Simulation summary

In experiments on SiO2 (P3221), the bulk modulus is 37.4 GPa (α-quartz, isothermal, Voigt-Reuss-Hill average from single-crystal data, ultrasonic). At the PBE+D3(BJ) level, α-quartz silicon(IV) oxide (P3_221) shows a B0 of 37 GPa.

At the PET-OMat-S (machine-learned potential) level, RuRhNi (P3m1) shows a B0 of 239 GPa.

According to PET-OMat-S (machine-learned potential), TiCrC2 (P4/mmm) has a B0 of 218 GPa.

According to DFT (PBEsol), CaF2-type platinum dialuminide has a B0 of 138 GPa.

According to MACE-MPA-0 (machine-learned potential), SrFe2PbO6 (P4/mmm) has a B0 of 164 GPa.

At the DFT (PBEsol) level, CrSe (Fm-3m) (at 3 GPa) shows a B0 of 87 GPa.

According to PET-MAD-S 1.6 (machine-learned potential), ZrTa4W3C8 (R3m) has a B0 of 276 GPa.

At the PET-OMat-S (machine-learned potential) level, Ta2NbMoCo8 (P3m1) shows a B0 of 206 GPa.

At the Stillinger-Weber (force field) level, Zn6S2Se3Te (P3m1) shows a B0 of 84 GPa.

As measured, BeTe (F-43m) has a bulk modulus of 66.8 GPa. According to GFN1-xTB (tight binding), NiAs-type beryllium telluride has a B0 of 101 GPa.

According to PET-OMat-S (machine-learned potential), PtNi4 (R-3m) has a B0 of 211 GPa.

At the DFT (PBEsol) level, YCu2GaO4 (P-3m1) (on the lattice of ScCu2GaO4) shows a B0 of 197 GPa.

According to DFT (PBEsol), ThVB4 (Cmmm) has a B0 of 225 GPa.

At the SevenNet-0 (machine-learned potential) level, SnGe2Si3N8 (C2) shows a B0 of 204 GPa.

At the PET-OMat-S (machine-learned potential) level, Co3ZnF8 (P2/m) shows a B0 of 97 GPa.

According to DFT (LDA), WC-type hafnium monosulfide has a B0 of 182 GPa.

According to DFT (r2SCAN), L12 Fe3Au has a B0 of 159 GPa.

At the PET-MAD-S 1.6 (machine-learned potential) level, HfTa3Si2Ge2 (Pm) shows a B0 of 180 GPa.

As measured, InN (P63mc) has a bulk modulus of 139 GPa (wurtzite, from measured elastic constants). According to DFT (PBEsol), indium mononitride (InN) has a B0 of 136 GPa.

At the rigid-ion Morse (force field) level, CaSrZr2O6 (Cmmm) shows a B0 of 170 GPa.

At the PET-OMAD-S (machine-learned potential) level, BaNbS3 (P6_3/mmc) shows a B0 of 51 GPa.

At the PET-OMAD-S (machine-learned potential) level, KSrI3 (P4/mbm) shows a B0 of 15 GPa.

According to SevenNet-l3i5 (machine-learned potential), Mg2CdZnO4 (P4/mmm) has a B0 of 158 GPa.

According to PET-OMAD-S (machine-learned potential), Mg2Cd2P2BrCl (C2) has a B0 of 26 GPa.